First-principles data

* SnGe4Se2Te3 in No. 8: AM05 calculated smallest direct gap 0.247 eV
* cristobalite-type AlPO4 in No. 82, +2.25% uniaxial strain along [100]: HSE06 calculated smallest direct gap 7.418 eV, energy relative to the unstrained cell 0.968 meV/atom, uniaxial stress, positive in tension 1.311 GPa
* antiperovskite Li3SeH: r2SCAN calculated smallest direct gap 4.902 eV
* LiF2H in No. 194: HISS calculated smallest direct gap 11.90 eV
* hexagonal Mg3BN3, -0.8% biaxial strain in the (10-10) plane: HSEsol calculated smallest direct gap 2.357 eV
* ordered MgSe0.5Te0.5 in No. 122, at 4.5 GPa: HLE16 calculated smallest direct gap 3.837 eV
* CsKPdO2 in C2/m, on the lattice of KRbPdO2: M08-HX calculated smallest direct gap 6.833 eV
* 3R-WS2, +2.4% biaxial strain in the (0001) plane, other dimensions held: HLE16 calculated smallest direct gap 1.451 eV; vs measured: unstrained WS2 (3R, R3m): smallest direct gap = 2.06 eV (77 K, A exciton transition energy, exciton binding not added)